DFT (LDA) gives an atomically thin sheet of TaS₂ (tantalum disulfide) an electron work function of 6.2 eV.
MACE-MPA-0+D3(BJ) (machine-learned potential) gives ordered In₀.₇₅Ga₀.₂₅Te₀.₅Se₀.₅ (P3m1, No. 156) a formation energy of -0.4 eV per atom.